First-principles data

r2SCAN on r2SCAN+rVV10 geometries gives a C atom (bonded to H and 2 O, and to O of the surface) of intact adsorbed HCOOH on (111)-oriented bixbyite Y2O3 with a bare surface (adsorbate coverage of 0.52 per nm²) (remark: at best metastable, as a reacted form is lower) an initial-state Bader charge of C (no core hole) of 1.57 e, a Bader charge of C with the core hole (hole charge included) of 0.45 e and a Bader electron gain ΔN of the adsorbate in response to core ionization (overestimates the transferred charge) of 0.66.